Computed values

## AlPd<sub>3</sub> intermetallic (Pm-3m, cubic)
PBEsol results
frequency of the lowest Γ-point optical mode (negative values denote imaginary frequencies): 129.0 cm⁻¹

## Sc<sub>2</sub>Ru<sub>2</sub>Al intermetallic (Immm, orthorhombic), (001)-plane biaxial strain: +1.6%
HSE06 results
frequency of the lowest Γ-point optical mode (negative values denote imaginary frequencies): 109.2 cm⁻¹

## TiNbN (titanium niobium nitride) (P4/nmm, tetragonal)
PBEsol results
frequency of the lowest Γ-point optical mode (negative values denote imaginary frequencies): 126.2 cm⁻¹

## PbSnZn2Te4 (I-4)
r2SCAN results
frequency of the lowest Γ-point optical mode (negative values denote imaginary frequencies): 27.64 cm⁻¹